Relaxed structures from a DFT study of the gas-phase ligand exchange PtHCl(CO)2 + AlH3 → PtH2(CO)2 + AlH2Cl

They can include metastable forms and fragments. Learned potentials proposed many of the starting structures.

A free molecule (2 C, 2 H, 2 O and 1 Pt atoms, singlet), relaxed in ωB97X-D3(BJ):
7
pbc="F F F"
Pt 0.431 -0.215 -0.197
C -1.307 0.028 -1.068
O -2.283 0.134 -1.634
C 0.165 0.544 1.59
O 0.084 0.965 2.638
H 1.941 -0.557 0.212
H 0.97 -0.899 -1.541

The products' complex (1 Al, 2 C, 1 Cl, 4 H, 2 O and 1 Pt atoms, singlet), relaxed in ωB97X-D3(BJ):
11
pbc="F F F"
Pt 0.291 0.46 0.367
C 1.381 0.146 -1.279
O 1.988 -0.04 -2.212
C 1.377 1.82 1.168
O 1.995 2.629 1.676
Cl -1.148 -2.228 -2.041
H -0.601 0.66 1.65
Al -1.458 -1.215 -0.211
H 0.117 -1.251 0.722
H -2.71 -1.552 0.67
H -1.232 0.571 -0.51
